MgZn2O3 [Cm], +3.6% biaxial strain in the (100) plane | r²SCAN | hole mass (harmonic mean over directions): 0.797 m_e | energy relative to the unstrained cell: 18.20 meV/atom | mean in-plane stress, positive in tension: 6.868 GPa
Mg4ZrSnSi2N8 [P1], on the lattice of Mg4SnGeSi2N8 | GGA-PBE | hole mass (harmonic mean over directions): 2.117 m_e